{"compound": "GeAsSe", "space_group": "Pnna", "system": "+2.25% biaxial strain in the (001) plane, other dimensions held", "method": "r²SCAN+D3(BJ)", "energy relative to the unstrained cell [meV/atom]": 8.047, "mean in-plane stress, positive in tension [GPa]": 2.242}
{"compound": "Ba₃Sc₄O₉ (barium scandium oxide)", "space_group": "R3̄", "method": "r2SCAN meta-GGA", "volume [Å³ per atom]": 14.5}